CGe$_6$Si$_6$Sn (space group R3m, No. 160) | r²SCAN | calculated bandgap: 0.00 eV